Calculations on LiHfNiAl [F-43m] with r²SCAN yield an average QTAIM atomic volume of Li of 3.0 Å³, an average QTAIM atomic volume of Hf of 15.7 Å³, an average QTAIM atomic volume of Ni of 23.7 Å³ and an average QTAIM atomic volume of Al of 13.8 Å³.